First-principles data

PBEsol ΔSCF on r²SCAN+rVV10 geometries gives a C atom (in C4H13N2OZr; bonded to 3 H and N; C-N 1.45 Å) of the adsorbed product of the step O-Zr(NMe2)3* + H2O → O-Zr(NMe2)2(OH)* + HNMe2 (earlier: Zr(NMe2)4 binds at O-H and loses NMe2 as HNMe2) on silanol-terminated SiO$_{2}$ (α-cristobalite, (101) face) with 4.9 single ≡Si–OH sites per nm² (0.61 nm⁻² coverage) (remark: not checked against measurements; the product may have lower forms) a C 1s CLS (reference: C coordinated to 3 H and 1 N in a free Zr(NMe2)4 molecule) of 0.66 eV.

r²SCAN+rVV10 on rev-vdW-DF2 geometries gives Al adatom on a free-standing 1H-TaS$_{2}$ monolayer with a V_S2 column vacancy (top and bottom S of the same column missing) (remark: not checked against measurements; noisy, as this method makes the sheet falsely magnetic) a penetration barrier through the sheet from the landing site of 2.15 eV.